Calculated properties

Compound & Space group & System & Functional & Remark & Result \\
\hline
amorphous In-Ga-Zn-O (In:Ga:Zn = 5:1:6) & - & O atom (bonded to 1 Ga and 2 Zn; 3.41 Å from the defect) at an O vacancy holding one H (charge -1; as H on metal; the missing O was bonded to 4 In; nearest metals In at 1.7 Å, In at 2.2 Å, In at 2.3 Å, In at 2.6 Å and In at 3.7 Å) & LAK on r2SCAN geometries & such values missed their lab check; a learned potential made the glass; it may ionize in a larger cell; metals trap two of the electrons, and in HSE06 such forms are almost never as stable as charge +1 & ¹⁷O quadrupole coupling C_Q (eQV_zz/h) 3.64 MHz \\
LaGeI & P-3m1 & r2SCAN structure & r2SCAN with spin–orbit coupling + Boltzmann transport with a constant mean free path & the same calculation in r2SCAN missed its lab check; without dispersion, so weakly bound layers or chains may lie too far apart; so anisotropic that a polycrystal's value can lie far from the mean; numerically unsure, as it hardly conducts in one direction & ordinary R$_{H}$ (B ∥ a, B → 0, 295 K) -32.2 ×10⁻¹⁰ m³/C; low-field ordinary Hall coefficient R$_{H}$ at 295 K for B ∥ c -16.6 ×10⁻¹⁰ m³/C; direction-averaged ordinary low-field Hall coefficient R$_{H}$ at 295 K (negative for electrons) -27.0 ×10⁻¹⁰ m³/C \\
bare (0001)-oriented ruthenium surface & - & ordered monolayer of the carboxylic acid C13H23F3O2 (R-COOH → RCOO* + ½ H2, R = 12,12,12-trifluorododecyl), coverage 4.54 molecules nm⁻², 2 per surface cell & rev-vdW-DF2 & not checked against measurements & energy of reaction per attached molecule starting from the unfunctionalised substrate and the gas (negative if downhill) -2.34 eV; ΔE$_{rxn}$ per unit area (vs uncoated surface + gas, negative if exothermic) -10.6 eV/nm²; work function of the bare surface 5.34 eV \\
a-Al$_{2}$O$_{3}$ slab with 7.2 surface OH per nm² & - & reaction Mo(CO)6 → Mo(CO)5* + CO at a full inhibitor layer of acetic acid (bound by AcOH + OH* → C2H3O2* + H2O; 5.4 per nm²), 1.11 nm² supercell & ωB97M-V//r2SCAN+rVV10 & not checked against measurements; a surface atom is drawn up, over an unknown barrier; one patch of a glass that a learned potential made; the reference layer relaxed to a lower form; the slab has a lower form & ΔE$_{rxn}$ (separated reactants → adsorbed products) 0.98 eV; overall reaction energy, separated reactants to separated products 1.17 eV \\
gaseous GaC3H7S2 in the saturated vapor over solid Ga2(C2H4S2)2(Me)2 (C2H4S2 has SMILES [S-]CC[S-]) & - & molecular solid, P$\bar{1}$, 1 f.u. per primitive cell & PBE0-D4//rev-vdW-DF2 & the same calculation in rev-vdW-DF2 missed its lab check on differences between like compounds; melting and decomposition are ignored; this method overstates metal-organics' vapor pressures, on average over tenfold; a free molecule has an imaginary mode & amount fraction at the temperature at which the equilibrium vapour pressure is 1 Torr 0.088 \\
the reaction Ir(CH2CHCH2)* + O* → Ir* + CH2CH(CH2)O* on Ir(111) & - & - & harmonic transition-state theory on optB88-vdW//rev-vdW-DF2 & the same calculation in rev-vdW-DF2 missed its lab check on barriers; the saddle is only one stage's, and another may be higher; DFT didn't follow the whole path & log10(k$_{f}$/s⁻¹) at 200 °C, per site at unit coverages -5.2; log10(k$_{f}$/s⁻¹) at 300 °C, per site at unit coverages -2.1; log10(k$_{f}$/s⁻¹) at 400 °C, per site at unit coverages 0.0; log10(k$_{rev}$/s⁻¹) at 300 °C, per site at unit coverages 7.8 \\
CsCl-type RhAl(110) under a thin melt-quenched TiN layer & - & layer of 44 atoms per nm², mean of 2 samples, 100 Å² surface cell & PBEsol + Boltzmann transport & the same calculation in r2SCAN missed its lab check on pure metals; a learned potential made the layer; so thin a layer can crystallize, which makes the result depend on the cell; a wider cell would probably scatter more & diffusivity of surface scattering, 1 - p (0 if perfectly specular) 0.516; resistivity size-effect coefficient per surface, Δρ × t, thick-film limit, average over current directions 14.30 μΩ cm nm; resistivity size-effect coefficient per surface, Δρ × t, thick-film limit, transport along [001] 16.63 μΩ cm nm; resistivity size-effect coefficient per surface, Δρ × t, thick-film limit, transport along [1$\bar{1}$0] 11.92 μΩ cm nm \\
Pca2₁ ZrO$_{2}$ with 3.12% Ba on cation sites, compensated by vacancies on 1.56% of O sites & - & (001) layer strained biaxially by -2%, random alloy modelled by a single Zr$_{31}$BaO$_{63}$ SQS, no domain walls, long axis as 1 and polarization direction as 3, fluorite taken as the nonpolar reference & DFT (LDA) & not checked against measurements & C$_{11}$ 429 GPa; C$_{22}$ 354 GPa; C$_{33}$ 376 GPa; C$_{23}$ 134 GPa; C$_{13}$ 141 GPa; C$_{12}$ 193 GPa \\